Simulation summary

bare TiN (100) substrate, I atom (bonded to Ti of the surface) of the adsorbed product of the step SiH2I2 → SiH2I* + I*, coverage 0.86 per nm² by r2SCAN+rVV10 (remark: the program warned about the relaxation's electronic state; the product may have lower forms) => bond length I-Ti (to the surface) 2.78 Å, height above the adsorbate-free surface's top heavy atom 2.8 Å
CuAl2 [I4/mcm], randomly placed In atoms on Al sites, 24.8 per 100 lattice sites, or 37% of the Al sites by r2SCAN on PBEsol geometries => rough share of the projected density of states at the Fermi level (on Cu) 38 %, rough share of the projected density of states at the Fermi level (on Al) 20 %, rough share of the projected density of states at the Fermi level (on In) 42 %